With MEAM (force field), we obtain for Pd$_{5}$Ni (No. 164) (remark: without LO-TO splitting) a highest-frequency Γ mode without LO–TO splitting of 226 cm-1.